## RhRuS4 (space group #14)
DFT (r2SCAN) results
net moment: 0.00 μB/atom

## 8-MnP4 (space group #15)
DFT (r2SCAN) results
net moment: 0.00 μB/atom

## NiO9Pu2Rb3 (space group #164)
r2SCAN+U results
net moment: 0.33 μB/atom

## Sb5U3V (space group #193)
DFT (r2SCAN) results
net moment: 1.11 μB/atom